formula & space group & experiment & functional & result \\
\hline
wurtzite MgSe & P63mc & MgSe (rock-salt, Fm-3m): electronic permittivity = 5.95 & r2SCAN & high-frequency dielectric constant 4.23; min. optical phonon freq. (Γ point) 60 cm⁻¹; highest phonon frequency at Γ with the non-analytical term correction 343 cm⁻¹; mean polar phonon frequency 270 cm⁻¹ \\
Nd$_{3}$AgSiSe$_{7}$ & P6$_{3}$ & - & r2SCAN & high-frequency dielectric constant 8.00 \\
glaserite K$_{3}$Na(SO$_{4}$)$_{2}$ & - & - & HSE06 & high-frequency dielectric constant 2.19; min. optical phonon freq. (Γ point) 43 cm⁻¹; highest phonon frequency at Γ with the non-analytical term correction 1267 cm⁻¹ \\
Rb$_{4}$Ta$_{3}$SbO$_{12}$ & R$\bar{3}$m & - & r2SCAN & high-frequency dielectric constant 3.95; min. optical phonon freq. (Γ point) 10 cm⁻¹; highest phonon frequency at Γ with the non-analytical term correction 853 cm⁻¹; mean polar phonon frequency 62 cm⁻¹ \\
BeThO$_{3}$ & P2$_{1}$ & - & r2SCAN & high-frequency dielectric constant 3.98 \\
CsHfF$_{5}$ & C2/m & - & r2SCAN & high-frequency dielectric constant 2.19; min. optical phonon freq. (Γ point) 49 cm⁻¹; highest phonon frequency at Γ with the non-analytical term correction 605 cm⁻¹ \\
Y$_{2}$ZrO$_{5}$ & P2$_{1}$/c & - & r2SCAN & high-frequency dielectric constant 4.21; min. optical phonon freq. (Γ point) 76 cm⁻¹; highest phonon frequency at Γ with the non-analytical term correction 741 cm⁻¹; mean polar phonon frequency 122 cm⁻¹ \\
CsPb$_{2}$Ta$_{3}$O$_{10}$ & P4/mmm & - & HSE06 & high-frequency dielectric constant 4.40; min. optical phonon freq. (Γ point) -66 cm⁻¹; highest phonon frequency at Γ with the non-analytical term correction 959 cm⁻¹ \\
LiBe$_{2}$AlS$_{4}$ & I$\bar{4}$2m & - & r2SCAN & high-frequency dielectric constant 4.55; min. optical phonon freq. (Γ point) 186 cm⁻¹; highest phonon frequency at Γ with the non-analytical term correction 612 cm⁻¹; mean polar phonon frequency 434 cm⁻¹ \\
Sc2Se3 & R-3 & - & r2SCAN & high-frequency dielectric constant 8.31; lowest optical phonon frequency 98 cm⁻¹; highest phonon frequency at Γ with the non-analytical term correction 313 cm⁻¹; highest principal index of refraction 2.92; maximum principal-axis Born charge Z* for Sc 7.14 e \\
RbAu3Te2 & P-3m1 & - & r2SCAN & high-frequency dielectric constant 7.05 \\
BiOI & Pnma & - & r2SCAN & high-frequency dielectric constant 7.03 \\
PbTeO3 & P21/c & - & r2SCAN & high-frequency dielectric constant 4.54; min. optical phonon freq. (Γ point) 31 cm⁻¹; highest phonon frequency at Γ with the non-analytical term correction 745 cm⁻¹; minimum eigenvalue of the static dielectric tensor 12.23 \\
Li4HgP2 & Immm & - & r2SCAN & high-frequency dielectric constant 5.14 \\
KBF$_{4}$ & F$\bar{4}$3m & - & r2SCAN & high-frequency dielectric constant 1.67 \\
Sr$_{2}$NF & I4$_{1}$/amd & - & r2SCAN & high-frequency dielectric constant 4.54; min. optical phonon freq. (Γ point) 99 cm⁻¹; highest phonon frequency at Γ with the non-analytical term correction 494 cm⁻¹; mean polar phonon frequency 159 cm⁻¹ \\
K2TiO3 & Cmcm & - & HSE06 & high-frequency dielectric constant 2.95; min. optical phonon freq. (Γ point) 46 cm⁻¹; highest phonon frequency at Γ with the non-analytical term correction 876 cm⁻¹ \\
KLaO$_{2}$ & R$\bar{3}$m & - & r2SCAN & high-frequency dielectric constant 3.47; min. optical phonon freq. (Γ point) 90 cm⁻¹; highest phonon frequency at Γ with the non-analytical term correction 490 cm⁻¹; frequency of the softest polar mode 174 cm⁻¹; static birefringence 1.58 \\
zinc blende BP & - & electronic permittivity = 8.6 (zincblende) & r2SCAN & high-frequency dielectric constant 8.74; min. optical phonon freq. (Γ point) 819 cm⁻¹; highest phonon frequency at Γ with the non-analytical term correction 823 cm⁻¹; reciprocal effective permittivity for polarons (1/ε∞ − 1/ε0) 0.0011 \\
Na$_{2}$Al$_{2}$SeS$_{3}$ & Fmm2 & - & r2SCAN & high-frequency dielectric constant 4.42; lowest optical phonon frequency 43 cm⁻¹; highest phonon frequency at Γ with the non-analytical term correction 491 cm⁻¹; in-phase vibration frequency of Na and its periodic replicas 119 cm⁻¹ \\
RbTi$_{2}$F$_{9}$ & C2/c & - & r2SCAN & high-frequency dielectric constant 2.21; min. optical phonon freq. (Γ point) 17 cm⁻¹; highest phonon frequency at Γ with the non-analytical term correction 759 cm⁻¹; frequency of the softest polar mode 51 cm⁻¹; static birefringence 0.42 \\
scheelite-type HfSiO$_{4}$ & - & HfSiO4 (phase not stated): electronic permittivity = 3.8 & r2SCAN & high-frequency dielectric constant 4.02; min. optical phonon freq. (Γ point) 151 cm⁻¹; highest phonon frequency at Γ with the non-analytical term correction 1026 cm⁻¹; mean polar phonon frequency 275 cm⁻¹ \\
NaN$_{3}$ & Immm & NaN3 (R-3m): electronic permittivity = 2.2 & HSE06 & high-frequency dielectric constant 2.22; min. optical phonon freq. (Γ point) 52 cm⁻¹; highest phonon frequency at Γ with the non-analytical term correction 2292 cm⁻¹ \\
β-NaAlO$_{2}$ & - & - & r2SCAN & high-frequency dielectric constant 2.49; lowest optical phonon frequency 128 cm⁻¹; highest phonon frequency at Γ with the non-analytical term correction 923 cm⁻¹; reciprocal effective permittivity for polarons (1/ε∞ − 1/ε0) 0.220 \\